Simulation summary

We ran HSE on interstitial As in stibnite Sb2S3 [Pnma] (remark: a lower state may be missing; a charge may not be stable; this method missed its lab check) and found that its highest stable charge is 5 e.

We ran r2SCAN+rVV10 on rescaled r2SCAN geometries on one S atom captured by the Ta monovacancy in TaN [P-62m, no. 189] (most stable of the nonequivalent Ta vacancy sites) (remark: not checked against measurements; the small cell strains the interstitial, raising its energy; includes the vacancy's move to another kind of site) and found that its log10 of the vacancies per host atom needed to trap half of the S (100 °C) is -31.9, its log10 of the vacancies per host atom needed to trap half of the S (400 °C) is -17.9 and its log10 of the vacancies per host atom needed to trap half of the S (800 °C) is -11.4.

When a C atom (in C3H9Sn; bonded to 3 H and Sn; one of 3 alike) of the adsorbed product of the step O-H* + SnMe4 → O-SnMe3* + CH4 on ZnO(0001) (wurtzite, hydroxylated, 5.6 bridging OH/nm²) (0.92 nm⁻² coverage) is calculated with r2SCAN+rVV10 (remark: the slab has an unscreened polarization field; the product may have lower forms), the bond length C-H is 1.09 Å, the bond length C-Sn is 2.15 Å and the height above the adsorbate-free surface's top heavy atom is 2.8 Å.

When polar Pca2₁ Hf0.5Zr0.5O2 containing Eu on 12.5% of cation sites together with compensating O-site vacancies on 3.12% of O sites (zero external stress, single Hf14Zr14Eu4O62 SQS cell, lowest-lying free (unconstrained) switching path found, 32-f.u. cell) is calculated with GGA-PBEsol (remark: not checked against measurements), the switching barrier is 63.2 meV per formula unit.

We ran harmonic transition-state theory on rev-vdW-DF2 on the reaction SiH3SiH2* → SiH3* + SiH2* on Si/Ti-terminated Ti5Si3(0001) (remark: this method missed its lab check on barriers; the program warned about an electronic state; an earlier saddle may be higher) and found that its log10 of the forward rate constant in s⁻¹ (200 °C) is 7.2, its log10 of the forward rate constant in s⁻¹ (300 °C) is 8.2, its log10 of the forward rate constant in s⁻¹ (400 °C) is 8.9 and its log10 of the backward rate constant in s⁻¹ (300 °C, per site at unit coverages) is -0.2.

We ran TASK on oxygen vacancy (V_O) close to the interface between amorphous Al2O3 and amorphous SiO2 (layer: amorphous Al2O3, distance from interface 2: 3.2 Å, bonded atoms: 3 Al) (remark: one site in one model; not converged with the cell's size; an unsure charge correction; a lower structure may be missing; the same calculation in HSE06 missed its lab check) and found that its transition level above valence band of amorphous Al2O3 (+2/0) is 3.30 eV.

When an extra Ag atom in amorphous AlN (charge -1, Fermi level at mid-gap, mean over cells' lowest sites) is calculated with r²SCAN (remark: not checked against measurements; a learned potential made the glass), the solution energy (against bulk Ag) is 2.83 eV and the solution energy (against a free Ag atom) is -0.04 eV.

When the etch step (*Ge)2(*SiH)Ge• + COF2(g) → (*Ge)2(*SiH)GeF + COF(g) (the dangling bond taking F from COF2) on H-terminated Si0.5Ge0.5(100)-(2×1) with one H per dimer atom (1.22 nm² surface cell) is calculated with HSE06-D3(BJ)//r2SCAN+rVV10 (remark: not checked against measurements; one random arrangement of the alloy), the adsorption energy before reaction (negative if bound) is -0.21 eV, the reaction energy (from the separated reactants to the separated products) is 0.57 eV, the reaction energy (from the separated reactants to the adsorbed products, before desorption) is 0.32 eV and the desorption energy of the gaseous product is 0.25 eV.